Computed values

Within r2SCAN+rVV10 with HSE06 band edges, Al on Ti's site in Pb2Ti3O8 [C2/m] (site 2a at 0 0 0, in the growth that favours it most) is found to have a formation energy with Fermi level at valence band top (charge -1) of 1.41 eV.
A potassium interstitial (K_i) in TlKO2 [R-3m] (in the growth limit that most favours this defect) was studied in r2SCAN with HSE06 band edges, where its formation energy with Fermi level at valence band top (charge +1) equals 1.00 eV and its formation energy with Fermi level at valence band top (charge 0) equals 3.05 eV.
A carbon substitutional on oxygen (CO) in WSc2O6 [P42/mnm] (Wyckoff site 8j, x = 0.31, y = 0.31, z = 0.35, optimal growth conditions for forming the defect) was studied in r2SCAN with HSE06 band edges (remark: further charges may be stable), where its formation energy with Fermi level at valence band top (charge +2) equals -0.39 eV.
A silicon substitutional on aluminum (SiAl) in MoAl2O6 [P42/mnm] (in the growth limit that most favours this defect) was studied in r2SCAN with HSE06 band edges (remark: further charges may be stable), where its formation energy with Fermi level at valence band top (charge 0) equals 0.04 eV.
A silicon substitutional on vanadium (Si_V) in V2SnSrO8 [C2/c] (in the growth limit that most favours this defect) was studied in r2SCAN with HSE06 band edges, where its formation energy with Fermi level at valence band top (charge 0) equals 2.37 eV and its formation energy with Fermi level at valence band top (charge -1) equals 4.03 eV.
Interstitial carbon (C_i) in B1 magnesium oxide (in the growth limit that most favours this defect) was studied in r2SCAN with HSE06 band edges, where its formation energy with Fermi level at valence band top (charge +4) equals -1.85 eV.
Within r2SCAN with HSE06 band edges, Ge vacancy in CaGe4O9 [C2] (site 4c at 0.22 0.29 0.32, in the growth that favours it most) (remark: further charges may be stable) is found to have a formation energy with Fermi level at valence band top (charge +3) of 0.24 eV.
Within r2SCAN with HSE06 band edges, a hafnium antisite on the titanium site (HfTi) in ordered BaHf0.5Ti0.5O3 [P4mm] (in the growth limit that most favours this defect) is found to have a formation energy with Fermi level at valence band top (charge 0) of 0.23 eV.